Calculated properties

| formula | space group | functional | mean distance from the Ca site to its first shell of neighbours [Å] |
|---|---|---|---|
| Ca2ZrSnO6 | Pm | DFT (PBEsol) | 2.387 |
| Ca$_2$GaSe$_4$ | P2$_1$/c, No. 14 | DFT (PBEsol) | 3.163 |